Computed values

PET-OMat-S (machine-learned potential) run on tetragonal Ti₂Co₂Ni₂GaAl (space group P4̄m2), neutral vacant Ti site (site 2 of 2), 32-atom cell, from the pure elements finished: defect formation energy = 2.82 eV
HSE06 run on trigonal Y₃PtAuAgIn₃ (space group P3), neutral native In interstitial, 27-atom cell, from the pure elements (remark: doubtful: it includes the strain energy of another functional's geometry) finished: defect formation energy = 2.47 eV